First-principles data

CdTa₂O₆ (Aea2, #41)
functional: r²SCAN
ΔE_f: -2.72 eV/atom

NbRuP (Pnma, #62)
functional: r²SCAN
ΔE_f: -0.93 eV/atom

Cu₃ScAl₄O₁₂ (Im3̄, #204)
functional: r²SCAN
ΔE_f: -2.34 eV/atom

Cu₂MgSnSe₄ (I4̄2m, #121)
functional: HSEsol
ΔE_f: -0.65 eV/atom